DFT results

## BeCd4STe4 (Imm2)
MACE-MPA-0 (machine-learned potential) results
remark: doubtful: the cell and its end members may not have kept one structure
energy relative to the composition-weighted average of Be5STe4 and Cd5STe4 in their Imm2 forms: 69.03 meV per atom